Simulation summary

compound	symmetry	theory	mean density of states in a window of roughly ±0.2 eV centred on E_F [states/eV per atom]
TiNbCu2	P-6m2	PBE	1.066